Simulation summary

Crystal & System & Functional & Remark & 0 K thermochemical limit for the reaction [eV] \\
\hline
dissociative electron attachment to gas-phase FeBr(CO)$_4$ yielding Fe(CO)$_4$⁻ + Br & - & r²SCAN-D4//ωB97X-D3(BJ) & not checked against measurements & 0.08 \\
gas-phase dissociative electron attachment e⁻ + AlMe(OH2) → Al(OH2)⁻ (rearranged) + CH3 & - & ωB97M-V//ωB97X-D3(BJ) & not checked against measurements & 0.29 \\
reaction C$_2$F$_3$Br(g) + e⁻ → CFBr(g) + CF$_2$⁻(g) & parent molecule: bromotrifluoroethylene & CCSD(T)//ωB97X-D3(BJ) & not checked against measurements & 3.36 \\
gas-phase dissociative ionization e⁻ + GaMe(OAc) → GaMe + OAc⁺ (rearranged) + 2 e⁻ & - & ωB97M-V//ωB97X-D3(BJ) & not checked against measurements & 10.70 \\
gas-phase reaction e + TiF$_4$(C$_2$H$_4$) → TiF$_3$(C$_2$H$_4$) + F⁺ + 2e & - & B2GP-PLYP-D3(BJ)//ωB97X-D3(BJ) & not checked against measurements & 22.74 \\
gas-phase dissociative ionization e⁻ + SnH2(py) → SnH2 + pyridine⁺ + 2 e⁻ & py: pyridine & r²SCAN-D4//ωB97X-D3(BJ) & not checked against measurements & 9.83 \\
process e⁻ + AlH(NH$_3$) → Al(NH$_3$)⁻ + H (DEA, gas phase, product anion as loosely associated fragments) & - & PBE0-D3(BJ)//ωB97X-D3(BJ) & not checked against measurements & 2.72 \\
the gas-phase dissociative ionization e⁻ + HfH(NMe2) → Hf(NMe2)⁺ + H + 2 e⁻ & - & PBE0-D3(BJ)//ωB97X-D3(BJ) & not checked against measurements; the spin-orbit correction may lower a closed shell slightly too much & 8.75 \\
gas-phase ion-pair dissociation e⁻ + SbFCl$_2$ → SbFCl⁺ + Cl⁻ + e⁻ & - & ωB97M-V//ωB97X-D3(BJ) & not checked against measurements & 8.35 \\
dissociative electron capture by gaseous CF$_3$CH$_2$OH to form the CF$_3$CH$_2$⁻ anion and neutral OH & parent molecule: 2,2,2-trifluoroethanol & r²SCAN-D4//ωB97X-D3(BJ) & not checked against measurements & 2.44 \\
gas-phase dissociative ionization e⁻ + AlMe2(NCO) → AlMe(NCO) + CH3⁺ + 2 e⁻ & - & r²SCAN-D4//ωB97X-D3(BJ) & not checked against measurements & 13.44 \\
gas-phase reaction e + TiOF → TiO + F⁺ + 2e & - & PBE0-D3(BJ)//ωB97X-D3(BJ) & not checked against measurements & 23.11 \\